DFT results

| compound | symmetry | system | functional | remark | result |
|---|---|---|---|---|---|
| gas-phase electron-impact dissociative ionization e + Te(CF<sub>3</sub>)Cl → Te(CF<sub>3</sub>)⁺ + Cl + 2e | - | - | PBE0-D3(BJ)//ωB97X-D3(BJ) | not checked against measurements | thermochemical threshold energy at 0 K 11.77 eV |
| CH<sub>2</sub>-bridged OSG (SiCOH) with CH<sub>2</sub> at 25% of the bridging sites (modeled as Si<sub>32</sub>C<sub>16</sub>O<sub>48</sub>H<sub>32</sub>) | - | reaction Si-C + HF → Si-F + H-C of one molecule with one Si-C bond, at one 1.86 Å bond picked as typical, with the attacked Si bonded to 2 O and 2 C, and the leaving C to 2 H and 2 Si at angles of 107°, 110° and 115° to the bond | transition-state theory on r2SCAN+rVV10 | not checked against measurements; the glass is a bond-switching model; no tunnelling or back reaction | log10 of the prefactor in s⁻¹ (including the zero-point term, 25 °C) 13.6; log10 of the rate constant in s⁻¹ (once the molecule is beside the bond, 400 °C) -2.4; log10 of the rate per bond in s⁻¹ (in equilibrium with the gas at 1 bar, 400 °C) -5.6; log10 of the prefactor in s⁻¹ (including the zero-point term, 400 °C) 12.8; log10 of the rate constant in s⁻¹ (once the molecule is beside the bond, 900 °C) 3.8; log10 of the rate per bond in s⁻¹ (in equilibrium with the gas at 1 bar, 900 °C) -0.8 |
| W | Im-3m | in shear on (001) along [100], other stresses relaxed | r2SCAN | not checked against measurements | engineering shear strain at the peak stress 24.5 % |
| rutile TiO2 with 1 Al for Ti and 1 Cl for O in 8 formula units | - | lowest arrangement found, stress-free, space group Cm, the ideal rutile cell's axes a ≤ b | PBEsol | not checked against measurements; undoped rutile TiO2 comes out much too soft; includes local shifts around the defects | mean polar displacement of Ti along a 0.091 Å; mean polar displacement of Ti along b 0.091 Å; mean polar displacement of Ti along c 0.056 Å |
| Lu<sub>5</sub>Si<sub>3</sub> | P6<sub>3</sub>/mcm | r2SCAN structure | r2SCAN | - | mean Fermi velocity 3.26 ×10⁵ m/s |
| Si2N2O | Cmc21 | B on Si's site next to interstitial H, charge -1, spin 1/2, about C1 symmetry, nucleus: O with 1 B at 1.48 Å and 1 Si at 1.60 Å, 2.29 Å from the atom with the most spin | r2SCAN on HSE06 geometries | this charge is never the stable one | quadrupole coupling eQVzz/h of ¹⁷O -6.31 MHz; net spin on the atom (in its Voronoi cell) 0.044 electrons |
| gas-phase reaction Al(CH3CH(CH2)CH3)Cl2 → AlHCl2 + CH3C(CH2)CH3 | - | - | PBE0-D3(BJ) | - | magnitude of the transition state's imaginary frequency 652 cm-1; C-H distance in the transition state (breaking bond) 1.732 Å; Al-C distance in the transition state (breaking bond) 2.044 Å; Al-H distance in the transition state (forming bond) 1.654 Å |
| amorphous oxide with a metal composition of In:Ga:Zn = 2:1:3 | - | Zn atom (bonded to 3 O; to 4 O without the defect; 1.68 Å from the defect) at an O vacancy (charge 0; the missing O was bonded to 2 In and 1 Zn; nearest metals Zn at 1.7 Å, In at 1.9 Å, In at 2.1 Å, In at 3.3 Å and Zn at 3.5 Å) | r2SCAN | such values missed their lab check; a learned potential made the glass; it may ionize in a larger cell | quadrupole coupling C_Q of ⁶⁷Zn -21.0 MHz; field-gradient asymmetry η 0.83 |
| gaseous CH2CHC(O)CHCHCCH | - | - | PBE0-D3(BJ) | - | dipole moment 2.55 D; HOMO energy -7.52 eV; theoretical HOMO-LUMO gap 4.79 eV; zero-point energy 275.0 kJ/mol; standard entropy at 298 K 371 J/(mol K) |
| two-atom system of uncharged Si and In in free space | - | lowest electronic state found, relative to the separate atoms | scalar-relativistic r2SCAN | not checked against measurements | interaction energy (1.2 Å apart) 45.62 eV; interaction energy (1.3 Å apart) 30.28 eV; interaction energy (1.4 Å apart) 20.12 eV; interaction energy (1.5 Å apart) 13.17 eV; interaction energy (1.6 Å apart) 8.339 eV; interaction energy (1.8 Å apart) 2.620 eV |
| bare amorphous InGaZnO<sub>4</sub> substrate | - | O atom (bonded to C, and to Ga of the surface) of intact adsorbed CO2, coverage 0.86 per nm² | HSE06 ΔSCF on r2SCAN+rVV10 geometries | its lab check passed, but had no case like this; one small patch, and a learned potential made the glass; a bond of the surface opens | core-level O 1s binding energy (from the vacuum level of the adsorbate-free surface, calibrated to one measured line) 538.12 eV; core-level O 1s binding-energy shift (relative to the substrate's own line) 2.08 eV |
| gas-phase reaction Nb(OtBu)5 → Nb(OtBu)4 + OtBu | - | - | a collision-limit estimate on PBE0-D3(BJ) | not checked against measurements | log10 of an upper bound on the high-pressure rate constant in s⁻¹ (200 °C) -17.0; log10 of an upper bound on the high-pressure rate constant in s⁻¹ (300 °C) -10.4; log10 of an upper bound on the high-pressure rate constant in s⁻¹ (400 °C) -5.9 |
| β-Si<sub>3</sub>N<sub>4</sub>(0001) with NH<sub>2</sub> and NH coverages of 6.0 and 6.0 nm⁻² | - | band of the C-H stretch of CH3 bonded to N (the 2nd highest in wavenumber of 3 such; 3 modes per cell) at the reacting site after the step N-H* + SiMe2(NMe2)2 → N-SiMe(NMe2)2* + CH4, 1.5 nm² cell | PBEsol | not checked against measurements; the product may have lower forms | infrared intensity (per cell, field normal to the surface) 17 km/mol |
| monoclinic HfO2 | P21/c | C on O's site next to a vacancy of O, charge +4, at a 4-fold site of O and a 3-fold site of O, C1 symmetry | PBEsol at r2SCAN's lattice | - | mean distance from C to 2 O neighbours (for the defect's C) 1.490 Å |
| 2×1-reconstructed clean Si(001) | - | reaction C2H4(g) → C2H4* (addition to dangling bonds; one C atom bonds to each site) at the two atoms of one dimer (bare Si and bare Si), 2.36 nm² cell | transition-state theory on r2SCAN+rVV10 | this method missed its lab check on barriers | log10 of the rate of crossing the barrier in s⁻¹ (from the gas at 1 Torr, per free site, 1000 °C) 4.7; log10 of the rate constant of crossing the barrier in s⁻¹ (from the adsorbed state, 400 °C) 11.8; log10 of the rate constant of crossing the barrier in s⁻¹ (from the adsorbed state, 600 °C) 11.9; log10 of the rate constant of crossing the barrier in s⁻¹ (from the adsorbed state, 800 °C) 11.9; log10 of the rate constant of crossing the barrier in s⁻¹ (from the adsorbed state, 1000 °C) 12.0 |
| the reaction Ru(cod)(CO)3* + O* → Ru(CO)3* + cyclo[CH(O)CH2CH2CHCHCH2CH2CH]* on Ru(0001) | - | cod: 1,5-cyclooctadiene | harmonic transition-state theory on r2SCAN+rVV10//rev-vdW-DF2 | the same calculation in rev-vdW-DF2 missed its lab check on barriers; a ligand is bound by another atom than usual; the barrier may be too low, as DFT didn't follow the whole path; a much lower path may exist; only an estimate, as no saddle converged | log10 of the forward rate constant in s⁻¹ (200 °C, per site at unit coverages) -27.7; log10 of the forward rate constant in s⁻¹ (300 °C, per site at unit coverages) -20.4; log10 of the forward rate constant in s⁻¹ (400 °C, per site at unit coverages) -15.3 |
| Y<sub>2</sub>MgGe<sub>2</sub> | P4/mbm | r2SCAN structure | PBEsol + Boltzmann transport with a constant mean free path | the same calculation in r2SCAN missed its lab check | ordinary weak-field Hall coefficient at 295 K (negative if electron-like) (field along a) -1.82 ×10⁻¹⁰ m³/C; ordinary weak-field Hall coefficient at 295 K (negative if electron-like) (field along c) 17.3 ×10⁻¹⁰ m³/C; ordinary weak-field Hall coefficient at 295 K (negative if electron-like) (averaged over directions) 4.54 ×10⁻¹⁰ m³/C |
| one Ga atom filling a single Co vacancy 0.9 Å beneath the Co/Si-terminated (100) facet of CoSi | - | Ga relaxes off the site | BEEF-vdW on rescaled rev-vdW-DF2 geometries | the same calculation in rev-vdW-DF2 missed its lab check on pure metals | segregation energy (from the like site 4.3 Å deep, negative if this site is favored) -1.78 eV |
| clean (111) surface of copper | - | one impact of a neutral 50 eV Ar atom, incident along the normal, aimed at a point 0.1 Å from the highest Cu atom, on a line that passes 0.10 Å from Cu at the top and 1.36 Å from Cu 2.1 Å below the top, slab at 0 K, depths below the host's highest atom, negative above it | r2SCAN molecular dynamics | one trajectory, not a mean | kinetic energy of the projectile (at 0.8 fs) 50.02 eV; kinetic energy of the projectile (at 5 fs) 49.96 eV; kinetic energy of the projectile (at 9.2 fs) 49.77 eV; kinetic energy of the projectile (at 13.4 fs) 48.53 eV; kinetic energy of the projectile (at 17.8 fs) 34.25 eV; kinetic energy of the projectile (at 20.9 fs) 4.74 eV |
| reaction cyclo[C(CH2CH3)(SiCl3)CHCHCHCH]* → (EtCp)* + SiCl3* on Ni/Si-terminated NiSi(010) (axes b < a < c) | - | - | rev-vdW-DF2 | not checked against measurements | reaction energy (each species adsorbed separately) -0.80 eV |
| amorphous Al<sub>2</sub>O<sub>3</sub> film surface with an areal OH density of 7.2/nm² | - | reaction O-H* + SiCl4 → O-SiCl3* + HCl, 1.11 nm² cell | r2SCAN+rVV10 | not checked against measurements; one patch of a glass that a learned potential made; other bonds change too; the slab has a lower form | reaction energy (from the separated reactants to the adsorbed products) -1.59 eV; reaction energy (from the separated reactants to the separated products) -1.12 eV; desorption energy of the gaseous product 0.47 eV |
| S substituting for Si at the metastable form of the coincidence interface of tetragonal MoSi2(110) with O-terminated α-quartz SiO2(0001) | - | one solute atom per 1.59 nm², matched at 9:7 surface cells, rotated by 19°, SiO2 strained by 4.4% and 4% | r2SCAN | not checked against measurements; an idealized interface, with no sites tried inside the SiO2; the partner has distorted; the clean interface may be only metastable; the host has moments that may be an artifact; the conductor would break within itself first; the fracture surfaces are metastable; the bare oxygen-rich face may have a lower form | free-surface segregation energy from a substitutional site in bulk MoSi2 (negative if bound) (solute on the MoSi2 fracture surface) -3.95 eV |
| gas-phase dissociative electron attachment e⁻ + SiMe(OSiH3) → Si(OSiH3)⁻ + CH3 | - | - | CCSD(T)//ωB97X-D3(BJ) | not checked against measurements | thermochemical threshold energy at 0 K 2.38 eV |
| Si at the Σ3 (111)[1-10] symmetric tilt grain boundary in fcc Rh | - | one solute atom per 0.75 nm² | r2SCAN | only its sign was checked against measurements; the host has moments that may be an artifact | Rice-Wang change in the work of separation per solute atom (negative if embrittling) (solute at its most stable site on either fracture surface) -0.48 eV; change in the work of separation per area (solute at its most stable site on either fracture surface) -0.10 J/m² |